Calculated properties

Ta2C (P-3m1), Ga on C's site, rich limits set by the pure elements or spontaneous vacancies, ignoring other compounds by optB86b-vdW on r²SCAN geometries (remark: not checked against measurements) => defect formation energy of dissolved Ga, Ta-rich chemical potentials, bulk Ga reference 3.58 eV, defect formation energy of dissolved Ga, C-rich chemical potentials, bulk Ga reference 5.57 eV
WC (P-6m2), B trapped at a vacancy of C, B next to 6 W and 2 C, including the vacancy's formation, B taken from α-rhombohedral B, removed C referred to the pure element by r²SCAN+rVV10 on rescaled r²SCAN geometries (remark: not checked against measurements) => solution energy without ZPE correction 0.82 eV
Ta_i in CDO (SiCOH), CH3/Si = 2/3, defect charge +1, E_F at mid-gap, mean over cells (lowest-energy site in each) by r2SCAN meta-GGA (remark: not checked against measurements; the glass is a bond-switching model) => insertion energy relative to bulk Ta 3.73 eV, solution energy relative to a free tantalum atom -4.19 eV
TiSi2 (Cmcm), interstitial Sb by RPBE on r²SCAN geometries (remark: not checked against measurements; it pushes an atom of Si off its site) => heat of solution of Sb from bulk antimony 5.94 eV
Ti2CN (I41/amd), Pd_N center, chemically ordered alloy by RPBE on r²SCAN geometries (remark: not checked against measurements) => solution energy of Pd relative to bulk Pd and N2 5.64 eV
TiB2 (P6/mmm), interstitial C, most stable site, C taken from CH4 with release of H2 by RPBE on rescaled r²SCAN geometries (remark: not checked against measurements) => solution energy without ZPE correction 7.35 eV, ΔE_sol (with r2SCAN ZPE correction) 6.86 eV
Re (rhenium) (P63/mmc), Au_Re center by RPBE on r²SCAN geometries (remark: not checked against measurements) => heat of solution of Au from bulk gold 0.94 eV
IrO2 (iridium oxide) (P42/mnm), N bound to the Ir vacancy, N (1 O neighbours), off-lattice host O, energy incl. vacancy formation, N delivered from NH3 with H2 released, μ_Ir = pure Ir by r²SCAN+rVV10 on rescaled r²SCAN geometries (remark: not checked against measurements) => solution energy without ZPE correction 6.13 eV, ΔE_sol (with r2SCAN ZPE correction) 5.77 eV
TaN (tantalum nitride) (P-62m), Ni_N center by RPBE on r²SCAN geometries (remark: not checked against measurements; may not be converged with the cell's size) => solution energy of Ni relative to bulk Ni and N2 5.54 eV
MoP (molybdenum phosphide) (P-6m2), Sn_Mo center, chemical potentials bounded by the elemental phases or spontaneous vacancy formation, competing compounds not considered by optB86b-vdW on r²SCAN geometries (remark: not checked against measurements) => defect formation energy of dissolved Sn, Mo-rich chemical potentials, bulk Sn reference 4.86 eV, defect formation energy of dissolved Sn, P-rich chemical potentials, bulk Sn reference 3.49 eV
AlTa2C (P63/mmc), Fe_i center by optB86b-vdW on r²SCAN geometries (remark: not checked against measurements) => heat of solution of Fe from bulk iron 1.51 eV
WSi2 (tungsten disilicide) (I4/mmm), S bound to the Si vacancy, S adjacent to 5 W and 9 Si, including the cost of creating the vacancy, H2S as S source with H2 as by-product, elemental reservoir for the removed Si by r2SCAN meta-GGA (remark: not checked against measurements; vacancy energies converge slowly with the cell's size in this crystal) => solution energy without ZPE correction 2.30 eV, solution energy E_sol including zero-point energy 2.22 eV
GeSe2 (amorphous), one HCl molecule, most favorable site in one cell, center to nearest glass atom 3.35 Å before insertion, shortest contact after insertion 2.35 Å for H–Se by rev-vdW-DF2 on r²SCAN+rVV10 geometries (remark: not checked against measurements; a learned potential made the glass) => energy of solution from the gas phase (negative if energetically favourable) -0.40 eV
Nb2N (diniobium nitride) (P-31m), vanadium-for-Nb substitution, chemical potentials bounded by the elemental phases or spontaneous vacancy formation, competing compounds not considered by optB86b-vdW on r²SCAN geometries (remark: not checked against measurements) => defect formation energy of dissolved V, Nb-rich chemical potentials, bulk V reference 0.31 eV, defect formation energy of dissolved V, N-rich chemical potentials, bulk V reference -1.27 eV
W2C (P-31m), La on W's site, rich limits set by the pure elements or spontaneous vacancies, ignoring other compounds by r2SCAN meta-GGA (remark: not checked against measurements) => defect formation energy of dissolved La, W-rich chemical potentials, bulk La reference 3.19 eV, defect formation energy of dissolved La, C-rich chemical potentials, bulk La reference 3.15 eV
Ni2Si (dinickel silicide) (Pnma), Y_Ni center, lowest-energy inequivalent site by PBEsol on r²SCAN geometries (remark: not checked against measurements) => dissolution energy of Y with elemental bulk Y and Ni as reference states 2.14 eV
AuAl2 (purple plague) (Fm-3m), Mo_Au center by r2SCAN meta-GGA (remark: not checked against measurements) => dissolution energy of Mo with elemental bulk Mo and Au as reference states 3.31 eV
ZrSiO4 (amorphous), one Kr atom, most favorable site in one cell, center to nearest glass atom 2.76 Å before insertion, shortest contact after insertion 3.09 Å for Kr–O by r²SCAN+rVV10 (remark: not checked against measurements; a learned potential made the glass; bonds of the glass change) => energy of solution from the gas phase (negative if energetically favourable) -0.05 eV, vibrational zero-point contribution to the solution energy E_sol 0.01 eV
HfN (Fm-3m), interstitial In by optB86b-vdW on r²SCAN geometries (remark: not checked against measurements; it pushes an atom of N off its site) => heat of solution of In from bulk indium 12.88 eV
AlTi2C (P63/mmc), In_Ti center by optB86b-vdW on r²SCAN geometries (remark: not checked against measurements) => dissolution energy of In with elemental bulk In and Ti as reference states 3.35 eV
Ta4N3 (I4/mmm), Os_i center, vacancy-ordered rock-salt structure by optB86b-vdW on r²SCAN geometries (remark: not checked against measurements) => heat of solution of Os from bulk osmium 6.78 eV
NbSi2 (P6222), Sc on Nb's site, rich limits set by the pure elements or spontaneous vacancies, ignoring other compounds by r2SCAN meta-GGA (remark: not checked against measurements) => defect formation energy of dissolved Sc, Nb-rich chemical potentials, bulk Sc reference 0.57 eV, defect formation energy of dissolved Sc, Si-rich chemical potentials, bulk Sc reference -1.04 eV
Pd2Si (palladium silicide) (P-62m), Cl bound to the Si vacancy, most stable of the inequivalent Si sites, Cl next to 9 Pd, Si vacancy formation counted, Cl source HCl → H2, removed Si referenced to pure Si by r2SCAN meta-GGA (remark: not checked against measurements) => solution energy without ZPE correction 3.06 eV, solution energy E_sol including zero-point energy 3.04 eV
extra nickel atom in phosphosilicate glass with a 1:8 P-to-Si ratio, defect charge +1, E_F at mid-gap, mean over cells (lowest-energy site in each) by r²SCAN+rVV10 on r²SCAN geometries (remark: not checked against measurements; the glass is a bond-switching model) => insertion energy relative to bulk Ni 1.89 eV, solution energy relative to a free nickel atom -2.96 eV